Computed values

Formula & Space group & System & Theory & Remark & Result \\
\hline
orthorhombic SrNiGe & Pnma & (100) slab, Ge-terminated, with Sr beneath & r²SCAN & - & surface energy per unit area 0.86 J/m^2 \\
LaNi2Al3 & Cmcm & dilute Pd solute & r²SCAN & it replaces Ni & enthalpy of dissolution per solute atom at saturation 0.21 eV; ΔV on adding the solute 6.6 Å³ per solute atom \\
wurtzite GaN & P63mc & Fe on Ga's site next to interstitial Be & HSE & - & binding energy E$_b$ (positive = bound) for (Fe$_{\mathrm{Ga}}$-Be$_{\mathrm{i}}$)$^{••}$ formed from Fe$_{\mathrm{Ga}}^{×}$ + Be$_{\mathrm{i}}^{••}$ 0.19 eV; binding energy E$_b$ (positive = bound) for (Fe$_{\mathrm{Ga}}$-Be$_{\mathrm{i}}$)$^{•}$ formed from Fe$_{\mathrm{Ga}}$′ + Be$_{\mathrm{i}}^{••}$ 1.73 eV; binding energy E$_b$ (positive = bound) for (Fe$_{\mathrm{Ga}}$-Be$_{\mathrm{i}}$)$^{×}$ formed from Fe$_{\mathrm{Ga}}$′ + Be$_{\mathrm{i}}^{••}$ + e⁻ 1.83 eV \\
monoclinic SnRuS & P2$_1$/c & (11$\bar{1}$) slab, S-terminated, with Sn beneath & r²SCAN & - & S surface-atom displacement along the outward normal, referenced to the slab center 0.00 angstrom \\